Relaxed structures from a DFT study of HfCp2Me2 adsorbed on 4H-SiC(0001), with one OH on each top Si atom

They can include metastable forms and reference structures, such as a clean host or a free molecule. Learned potentials proposed many of the starting structures, and made any amorphous part.

A slab (C60H40HfO12Si48), relaxed in r2SCAN+rVV10 with the first 36 atoms held:
161
Lattice="10.6518 0 0 -5.3259 9.2248 0 0 0 32" pbc="T T F"
H 0 0 5
H 5.326 0 5
H 2.663 1.538 5
H 7.989 1.538 5
H 0 3.075 5
H 5.326 3.075 5
H -2.663 4.613 5
H 2.663 4.613 5
H 0 6.15 5
H 5.326 6.15 5
H -2.663 7.688 5
H 2.663 7.688 5
C 0 0 6.098
C 5.326 0 6.098
C 2.663 1.537 6.098
C 7.989 1.537 6.098
C 0 3.075 6.098
C 5.326 3.075 6.098
C -2.663 4.612 6.098
C 2.663 4.612 6.098
C 0 6.15 6.098
C 5.326 6.15 6.098
C -2.663 7.687 6.098
C 2.663 7.687 6.098
Si 3.551 0 6.729
Si 8.877 0 6.729
Si 0.888 1.537 6.729
Si 6.213 1.537 6.729
Si -1.775 3.075 6.729
Si 3.551 3.075 6.729
Si 0.888 4.612 6.729
Si 6.213 4.612 6.729
Si -1.775 6.15 6.729
Si 3.551 6.15 6.729
Si -4.438 7.687 6.729
Si 0.888 7.687 6.729
C 3.551 0.001 8.617
C 8.877 0.001 8.617
C 0.888 1.536 8.617
C 6.214 1.536 8.617
C -1.776 3.076 8.617
C 3.551 3.076 8.617
C 0.888 4.611 8.617
C 6.214 4.612 8.617
C -1.775 6.151 8.617
C 3.551 6.151 8.617
C -4.438 7.686 8.617
C 0.888 7.686 8.617
Si 2.663 1.539 9.245
Si 7.989 1.539 9.247
Si 0 3.073 9.246
Si 5.326 3.073 9.246
Si -2.663 4.614 9.247
Si 2.663 4.614 9.245
Si 0 6.148 9.246
Si 5.326 6.149 9.247
Si -2.663 7.688 9.246
Si 2.664 7.689 9.247
Si 0 9.223 9.246
Si 5.326 9.223 9.247
C 2.664 1.541 11.127
C 7.989 1.542 11.131
C 0 3.07 11.128
C 5.327 3.07 11.13
C -2.663 4.617 11.131
C 2.663 4.617 11.128
C 0 6.145 11.128
C 5.326 6.146 11.132
C -2.662 7.691 11.129
C 2.664 7.692 11.131
C 0 9.22 11.129
C 5.326 9.22 11.13
Si 1.776 0.006 11.762
Si 7.101 0.006 11.765
Si 4.439 1.53 11.762
Si 9.764 1.531 11.766
Si 1.775 3.08 11.761
Si 7.102 3.081 11.767
Si -0.887 4.606 11.763
Si 4.439 4.606 11.763
Si -3.55 6.156 11.767
Si 1.775 6.156 11.763
Si -0.887 7.68 11.765
Si 4.439 7.682 11.769
C 1.782 0.017 13.65
C 7.106 0.017 13.657
C 4.444 1.52 13.652
C 9.769 1.522 13.658
C 1.781 3.09 13.651
C 7.106 3.092 13.661
C -0.881 4.596 13.653
C 4.444 4.596 13.654
C -3.545 6.166 13.661
C 1.781 6.166 13.652
C -0.882 7.669 13.657
C 4.444 7.673 13.664
Si 2.675 1.556 14.26
Si 8.001 1.556 14.268
Si 0.013 3.057 14.265
Si 5.335 3.055 14.263
Si -2.647 4.632 14.266
Si 2.674 4.63 14.257
Si 0.014 6.129 14.267
Si 5.337 6.13 14.267
Si -2.651 7.708 14.265
Si 2.672 7.706 14.269
Si -5.311 9.209 14.268
Si 0.011 9.205 14.264
O 2.785 1.633 15.911
O 8.115 1.621 15.916
O 0.134 2.996 15.912
O 5.41 2.959 15.915
O -2.515 4.697 15.911
O 2.774 4.699 15.904
O 5.436 6.044 15.914
O 0.117 6.055 15.915
O -2.565 7.799 15.916
O 2.752 7.775 15.915
O 0.107 9.133 15.915
O -5.143 9.168 15.91
H 1.979 1.978 16.326
H 7.319 1.97 16.346
H 4.619 2.527 16.281
H -0.667 2.671 16.35
H 1.951 5 16.322
H -0.67 5.672 16.333
H 4.623 5.714 16.329
H -3.344 8.243 16.293
H 1.966 8.181 16.314
H -0.683 8.742 16.32
H 7.36 5.053 16.366
H 4.733 8.911 16.43
H 4.507 7.621 17.91
H 5.92 4.104 17.97
H -3.723 6.59 18.031
H 2.319 6.317 18.087
H 3.379 3.857 18.226
C 6.288 4.62 18.845
C 6.84 5.923 18.874
C 2.461 5.735 18.985
C 4.578 7.878 18.973
C 3.042 4.449 19.064
H 5.465 8.507 19.104
H 3.692 8.472 19.22
C 6.329 4.105 20.167
Hf 4.678 5.977 20.167
C -3.448 6.215 20.205
C 2.154 6.156 20.298
C 3.087 4.076 20.433
H 5.997 3.126 20.476
H -3.039 7.149 20.559
H 1.737 7.113 20.573
H 3.459 3.142 20.825
C 6.895 5.092 21.004
C 2.53 5.13 21.191
H 7.041 5.014 22.07
C 4.75 6.908 22.205
H 2.434 5.159 22.264
H 5.629 7.554 22.302
H 3.861 7.524 22.377
H 4.798 6.187 23.029

A slab (C60H40HfO12Si48), relaxed in r2SCAN+rVV10 with the first 36 atoms held:
161
Lattice="10.6518 0 0 -5.3259 9.2248 0 0 0 32" pbc="T T F"
H 0 0 5
H 5.326 0 5
H 2.663 1.538 5
H 7.989 1.538 5
H 0 3.075 5
H 5.326 3.075 5
H -2.663 4.613 5
H 2.663 4.613 5
H 0 6.15 5
H 5.326 6.15 5
H -2.663 7.688 5
H 2.663 7.688 5
C 0 0 6.098
C 5.326 0 6.098
C 2.663 1.537 6.098
C 7.989 1.537 6.098
C 0 3.075 6.098
C 5.326 3.075 6.098
C -2.663 4.612 6.098
C 2.663 4.612 6.098
C 0 6.15 6.098
C 5.326 6.15 6.098
C -2.663 7.687 6.098
C 2.663 7.687 6.098
Si 3.551 0 6.729
Si 8.877 0 6.729
Si 0.888 1.537 6.729
Si 6.213 1.537 6.729
Si -1.775 3.075 6.729
Si 3.551 3.075 6.729
Si 0.888 4.612 6.729
Si 6.213 4.612 6.729
Si -1.775 6.15 6.729
Si 3.551 6.15 6.729
Si -4.438 7.687 6.729
Si 0.888 7.687 6.729
C 3.551 0.001 8.617
C 8.877 0.001 8.617
C 0.888 1.536 8.617
C 6.214 1.536 8.617
C -1.775 3.076 8.617
C 3.551 3.076 8.617
C 0.887 4.611 8.617
C 6.214 4.611 8.616
C -1.775 6.151 8.617
C 3.55 6.151 8.617
C -4.438 7.686 8.617
C 0.888 7.686 8.617
Si 2.663 1.539 9.246
Si 7.989 1.538 9.247
Si 0 3.073 9.246
Si 5.326 3.073 9.245
Si -2.663 4.614 9.245
Si 2.663 4.614 9.246
Si 0 6.148 9.246
Si 5.326 6.148 9.245
Si -2.663 7.689 9.246
Si 2.663 7.689 9.247
Si -5.326 9.224 9.246
Si 0.001 9.223 9.247
C 2.663 1.542 11.129
C 7.989 1.54 11.132
C 0 3.07 11.13
C 5.326 3.071 11.128
C -2.663 4.617 11.128
C 2.662 4.616 11.129
C 0 6.145 11.129
C 5.326 6.146 11.127
C -2.663 7.692 11.129
C 2.663 7.692 11.131
C 0.001 9.22 11.13
C 5.326 9.221 11.13
Si 1.775 0.007 11.765
Si 7.101 0.005 11.769
Si 4.438 1.531 11.763
Si 9.764 1.531 11.767
Si 1.775 3.08 11.764
Si 7.101 3.081 11.762
Si -0.887 4.606 11.763
Si 4.438 4.607 11.761
Si -3.551 6.157 11.762
Si 1.775 6.155 11.764
Si -0.888 7.68 11.764
Si 4.44 7.682 11.763
C 1.781 0.018 13.657
C 7.106 0.014 13.666
C 4.444 1.521 13.653
C 9.769 1.521 13.662
C 1.78 3.09 13.655
C 7.107 3.092 13.652
C -0.882 4.596 13.655
C 4.443 4.598 13.652
C -3.546 6.167 13.653
C 1.78 6.165 13.656
C -0.883 7.67 13.655
C 4.446 7.672 13.652
Si 2.676 1.557 14.266
Si 7.999 1.559 14.268
Si 0.012 3.058 14.267
Si 5.338 3.058 14.254
Si -2.651 4.633 14.259
Si 2.676 4.629 14.265
Si 0.012 6.13 14.267
Si 5.338 6.131 14.264
Si -2.652 7.706 14.263
Si 2.679 7.701 14.263
Si -5.314 9.205 14.269
Si 0.008 9.205 14.268
O 2.782 1.631 15.915
O 8.089 1.648 15.915
O 0.132 3.001 15.914
O 5.444 2.986 15.902
O -2.542 4.713 15.905
O 2.794 4.689 15.912
O 0.125 6.064 15.915
O 5.448 6.058 15.913
O 2.835 7.743 15.906
O -2.548 7.781 15.913
O -5.209 9.124 15.917
O 0.069 9.123 15.92
H 1.989 2 16.334
H 7.298 2.036 16.322
H 4.617 2.698 16.32
H 1.988 5.004 16.348
H 7.327 5.101 16.326
H -0.666 5.701 16.344
H 4.632 5.744 16.333
H -3.345 8.152 16.324
H -0.737 8.723 16.288
H 4.661 8.724 16.331
H -0.683 2.723 16.358
H 2.033 7.975 16.394
H 6.739 0.008 17.889
H 9.219 0.997 18.106
H 4.801 1.49 18.141
H 8.386 3.509 18.132
H 5.73 4.011 18.176
C 7.346 0.012 18.783
C 8.655 0.536 18.9
C 4.918 2.117 19.012
C 5.396 3.448 19.034
C 8.439 3.511 19.227
H -1.167 3.322 19.496
H -2.463 4.529 19.548
C 1.629 8.755 20.06
C 9.061 0.397 20.244
Hf 7.097 2.012 20.224
C 4.619 1.742 20.348
H 0.69 8.278 20.298
C 5.397 3.889 20.375
H 9.993 0.745 20.662
H 4.222 0.79 20.666
H 5.741 4.851 20.723
C 2.691 8.994 20.959
C 4.91 2.842 21.185
H 2.695 8.764 22.013
C 7.685 2.484 22.333
H 4.805 2.867 22.259
H 8.758 2.319 22.477
H 7.477 3.536 22.557
H 7.17 1.892 23.097
